DFT results

According to hybrid DFT (HSE06), a neutral As vacancy in InAl4P4As (R3m) (40-atom cell) (remark: doubtful) has a theoretical largest spacing between adjacent energy levels near the Fermi level of 0.653 eV, a total spin moment ms of the cell of 0.500 Bohr magnetons and a largest local magnetic moment (spin contribution) of 0.039 Bohr magnetons.